r²SCAN run on GaW5Ta6 (space group No. 71) finished: density of electronic states at εF = 0.61 per eV per atom